At the HISS level, C substituting for Si, plus added H, near the SiO2/4H-SiC(11-20) interface (2.3 Å into the 4H-SiC from interface 1) (remark: one site in one model; shallow levels aren't counted; its depth differs with its charge) shows a stable charge state q at E_F = E_V (4H-SiC) of 1 e and an equilibrium charge state at E_F = E_C in 4H-SiC of -1 e.